DFT results

When Mn₃O₆H (space group Pmn2₁, No. 31) is calculated with r²SCAN+U, the density is 4.88 g/cm³, the energy above competing phases is 28 meV/atom and the states at Fermi level is 0.17 per eV per atom.

We ran PBEsol on Ga₅CoNp (space group P4/mmm, No. 123) and found that its net magnetic moment is 0.00 μB/atom.

When CuMn₂KP₂ (space group P4/nmm, No. 129) is calculated with r2SCAN, the net magnetic moment is 0.00 μB/atom.

When AgCuRb₂C₄ (space group I4/mmm, No. 139) is calculated with r2SCAN, the theoretical least direct gap is 2.43 eV.

When W2CoNiSi2 (space group P21/m) is calculated with r2SCAN, the net magnetic moment is 0.00 μB/atom.

We ran r2SCAN on Rh₄U₃Ge₄ (space group I-43m, No. 217) and found that its largest atomic moment is 2.68 μB, its magnetisation is 0.54 T, its size of the spin polarisation at Fermi level is 86 % and its lead of parallel spins over the best other order is 70 meV per magnetic atom.

When delafossite CuLaO₂ is calculated with r²SCAN+D4, the density is 5.42 g/cm³ and the energy above competing phases is 44 meV/atom.

We ran r2SCAN on RhMoP (space group Pnma, No. 62) and found that its density is 9.39 g/cm³, its energy above competing phases is 16 meV/atom, its cohesive energy is 5.46 eV/atom and its states at Fermi level is 0.34 per eV per atom.

We ran r2SCAN on CoScSi₂ (space group Pnma, No. 62) and found that its theoretical band gap is 0.00 eV.

When CeRbSe₂ (space group R-3m, No. 166) is calculated with r²SCAN+rVV10, the theoretical band gap is 0.99 eV.

When K₂CsP (space group P-3m1, No. 164) is calculated with r2SCAN, the net magnetic moment is 0.00 μB/atom.

We ran r²SCAN+rVV10 on WLi₃O₃F₃ (space group I4/mmm, No. 139) and found that its volume is 9.6 Å³/atom.

We ran r2SCAN on BaZnO₂ (barium zincate) (space group P3₁21, No. 152) and found that its density is 5.80 g/cm³, its energy above competing phases is -11 meV/atom and its cohesive energy is 4.56 eV/atom.

When TaCs₃Se₄ (space group I-43m, No. 217) is calculated with HSEsol, the net magnetic moment is 0.00 μB/atom.

When BiPoF (space group R3m, No. 160) is calculated with r²SCAN+rVV10, the density is 8.04 g/cm³, the energy above competing phases is 180 meV/atom and the cohesive energy is 3.06 eV/atom.

We ran PBE on KAuF₄ (potassium tetrafluoroaurate) (space group I4₁/a, No. 88) and found that its net magnetic moment is 0.00 μB/atom.